Calculated properties

tetragonal Mg₂AgAu (space group P4/mmm) by DFT-LDA (remark: doubtful: the cell and its end members may not have kept one structure) → MgAu–MgAg mixing energy (Pm3̄m endmembers as reference) -6.959 meV per atom